{"formula": "H-covered InN(0001)", "case": "reaction NH2(g) + H* → NH3(g) (abstraction by a radical) at a surface In atom, H on three top atoms in four, 1.30 nm² cell", "xc": "r2SCAN+rVV10", "remark": "its electronic state is in doubt", "change in zero-point energy from the separated reactants to the separated products [eV]": 0.25}
{"formula": "hydrolytic cleavage of the indium–phosphorus bond of the InP model compound In(OH)2(H2O)-PH2 by H2O in an aqueous medium", "case": "hydrolytic cleavage in neat water with 6 additional explicit waters", "xc": "r2SCAN-D4/SMD//B3LYP-D4", "remark": "this method missed its lab check; includes the metal's uptake of water; the metal may hold too few waters", "Gibbs free energy of the reactant complex relative to the separated reactants at 25 °C [kJ/mol]": -32.4, "Gibbs free energy of the first transition state (H transfer) relative to the separated reactants at 25 °C [kJ/mol]": 51.8, "free energy ΔG of the uncleaved intermediate (no group other than water added to the metal) measured from the separate reactants at 25 °C [kJ/mol]": 2.0, "G(product complex) − G(separated reactants) at 25 °C [kJ/mol]": 0.9}